{"formula": "OSG network (SiCOH) of composition Si₂₇C₁₈O₄₅H₅₄ with 1.5 silicon atoms per CH3 group", "case": "reaction Si-O + HBr → Si-Br + H-O of one molecule with one Si-O bond, at one 1.65 Å bond picked for a low transition state, with the attacked Si bonded to 3 O and 1 C, and the leaving O to 2 Si at an angle of 127° to the bond", "xc": "transition-state theory on r²SCAN+rVV10", "remark": "not checked against measurements; the glass is a bond-switching model; rough, as the saddle's unstable mode wasn't resolved; no tunnelling or back reaction", "log10(A/s⁻¹) at 25 °C (ZPE term included in A)": 10.8, "log10 of the first-order rate constant in s⁻¹ at 400 °C for a molecule adjacent to the bond": 5.0, "log₁₀ of the pseudo-first-order rate constant per bond in s⁻¹, in equilibrium with gas at 1 bar and 400 °C": -1.5, "log10(A/s⁻¹) at 400 °C (ZPE term included in A)": 11.5, "log10 of the first-order rate constant in s⁻¹ at 900 °C for a molecule adjacent to the bond": 8.0, "log₁₀ of the pseudo-first-order rate constant per bond in s⁻¹, in equilibrium with gas at 1 bar and 900 °C": 1.3}
{"formula": "Si₂₈B₆P₄O₇₅ model of BPSG with three B and two P for every 14 Si", "case": "reaction B-O + HCl → B-Cl + H-O of one molecule with one B-O bond, at one 1.36 Å bond picked as typical, with the attacked B bonded to 3 O, and the leaving O to 1 B and 1 Si at an angle of 137° to the bond", "xc": "transition-state theory on r²SCAN+rVV10", "remark": "not checked against measurements; the glass is a bond-switching model; the attacked bond doesn't fully break; no tunnelling or back reaction", "log10(A/s⁻¹) at 25 °C (ZPE term included in A)": 13.7, "log10 of the first-order rate constant in s⁻¹ at 400 °C for a molecule adjacent to the bond": 3.6, "log₁₀ of the pseudo-first-order rate constant per bond in s⁻¹, in equilibrium with gas at 1 bar and 400 °C": -3.3, "log10(A/s⁻¹) at 400 °C (ZPE term included in A)": 13.3, "log10 of the first-order rate constant in s⁻¹ at 900 °C for a molecule adjacent to the bond": 7.6, "log₁₀ of the pseudo-first-order rate constant per bond in s⁻¹, in equilibrium with gas at 1 bar and 900 °C": 0.6}
{"formula": "hydrogenated amorphous silicon carbonitride (SiCN:H) with 39% H (modelled as Si36N22C28H54)", "case": "reaction Si-CH3 + NH3 → Si-NH2 + CH4 of one molecule with one Si-CH3 bond, at one 1.87 Å bond picked as typical, with the attacked Si bonded to 1 N and 3 C, and the leaving C to 3 H and 1 Si at angles of 105°, 113° and 116° to the bond", "xc": "transition-state theory on r²SCAN+rVV10", "remark": "not checked against measurements; the glass is a bond-switching model; no tunnelling or back reaction", "log10(A/s⁻¹) at 25 °C (ZPE term included in A)": 15.5, "log10 of the first-order rate constant in s⁻¹ at 400 °C for a molecule adjacent to the bond": 8.1, "log₁₀ of the pseudo-first-order rate constant per bond in s⁻¹, in equilibrium with gas at 1 bar and 400 °C": -11.7, "log10(A/s⁻¹) at 400 °C (ZPE term included in A)": 14.5, "log10 of the first-order rate constant in s⁻¹ at 900 °C for a molecule adjacent to the bond": 10.6, "log₁₀ of the pseudo-first-order rate constant per bond in s⁻¹, in equilibrium with gas at 1 bar and 900 °C": -4.5}
{"formula": "a-SiC:H with 42 at.% H (modeled as Si₄₀C₄₄H₆₀)", "case": "reaction Si-C + H2 → Si-H + H-C of one molecule with one Si-C bond, at one 1.88 Å bond picked as typical, with the attacked Si bonded to 1 H and 3 C, and the leaving C to 2 H and 2 Si at angles of 108°, 111° and 112° to the bond", "xc": "transition-state theory on r²SCAN+rVV10", "remark": "not checked against measurements; the glass is a bond-switching model; other bonds change too; no tunnelling or back reaction", "log10(A/s⁻¹) at 900 °C (ZPE term included in A)": 11.8}
{"formula": "Si₂N₂O glass", "case": "reaction Si-O + H2O → Si-OH + H-O of one molecule with one Si-O bond, at one 1.64 Å bond picked as typical, with the attacked Si bonded to 1 O and 3 N, and the leaving O to 2 Si at an angle of 128° to the bond", "xc": "transition-state theory on r²SCAN+rVV10", "remark": "not checked against measurements; a learned potential made the glass; the attacked bond doesn't fully break; no tunnelling or back reaction", "log10(A/s⁻¹) at 25 °C (ZPE term included in A)": 12.5, "log10 of the first-order rate constant in s⁻¹ at 400 °C for a molecule adjacent to the bond": -7.1, "log₁₀ of the pseudo-first-order rate constant per bond in s⁻¹, in equilibrium with gas at 1 bar and 400 °C": -13.3, "log10(A/s⁻¹) at 400 °C (ZPE term included in A)": 12.0, "log10 of the first-order rate constant in s⁻¹ at 900 °C for a molecule adjacent to the bond": 0.8, "log₁₀ of the pseudo-first-order rate constant per bond in s⁻¹, in equilibrium with gas at 1 bar and 900 °C": -5.6}
{"formula": "organosilicate glass (SiCOH) with CH2 as a quarter of its bridges (modelled as Si32C16O48H32)", "case": "reaction Si-O + H2O → Si-OH + H-O of one molecule with one Si-O bond, at one 1.63 Å bond picked for a low transition state, with the attacked Si bonded to 4 O, and the leaving O to 2 Si at an angle of 134° to the bond", "xc": "transition-state theory on r²SCAN+rVV10", "remark": "not checked against measurements; the glass is a bond-switching model; no tunnelling or back reaction", "log10(A/s⁻¹) at 900 °C (ZPE term included in A)": 11.1}